Calculated properties

Q: What does DFT (PBEsol) give for antiperovskite Tb₃InN?
A: The phonon-limited resistivity at 300 K along the best direction is 24.05 μΩ cm, the ratio of the highest to the lowest resistivity by direction is 1.00, the phonon-limited resistivity at 77 K by Ziman's formula is 3.87 μΩ cm, the rise of the phonon-limited resistivity with temperature at 300 K is 0.38 % per K, the Drude lifetime of the electrons at 300 K is 18.7 fs and the plasma energy in PBEsol is 3.30 eV.

Task: estimate the DFT (PBEsol) result for rhombohedral CaYPo₂ (space group #166).
Answer: phonon-limited resistivity at 300 K along the best direction 51.89 μΩ cm, ratio of the highest to the lowest resistivity by direction 1.41, phonon-limited resistivity at 77 K by Ziman's formula 12.99 μΩ cm, rise of the phonon-limited resistivity with temperature at 300 K 0.34 % per K, Drude lifetime of the electrons at 300 K 5.8 fs and plasma energy in PBEsol 3.82 eV

Q: What does DFT (r2SCAN) give for trigonal Ti₂NH (space group #156)?
A: The phonon-limited resistivity at 300 K along the best direction is 13.14 μΩ cm, the ratio of the highest to the lowest resistivity by direction is 1.25, the phonon-limited resistivity at 77 K by Ziman's formula in r2SCAN is 0.81 μΩ cm, the rise of the phonon-limited resistivity with temperature at 300 K in r2SCAN is 0.47 % per K, the Drude lifetime of the electrons at 300 K in r2SCAN is 26.1 fs and the plasma energy in r2SCAN is 3.52 eV.

Q: What does DFT (PBEsol) give for CoSn-type NiIn?
A: The phonon-limited resistivity at 300 K along the best direction is 3.46 μΩ cm, the ratio of the highest to the lowest resistivity by direction is 6.87, the phonon-limited resistivity at 77 K by Ziman's formula is 1.32 μΩ cm, the rise of the phonon-limited resistivity with temperature at 300 K is 0.36 % per K, the Drude lifetime of the electrons at 300 K is 23.4 fs and the plasma energy in PBEsol is 5.10 eV.